GGA-PBE predicts that tetragonal GdPd2Si2 (space group I4/mmm) has a crystal density of 8.12 g/cm^3, an E_hull (compound itself excluded from the hull) of -79 meV per atom, an atomisation energy per atom of 4.98 eV atom⁻¹ and a DOS at EF of 0.51 per eV per atom.